| formula | case | functional | remark | ¹⁰¹Ru isotropic hyperfine constant [MHz] | b(¹⁰¹Ru) [A∥ = a + 2b] [MHz] |
|---|---|---|---|---|---|
| GaN | Ru_Ga center, charge -1, spin 2, about Cs symmetry, nucleus: Ru with 4 N at 2.13 to 2.16 Å, part of the defect and with the most spin | PBEsol on HSE06 geometries | transition-metal guests' couplings missed their lab check; the ground state is unsure; the orbital term is left out, and may be large | 35.2 | -8.47 |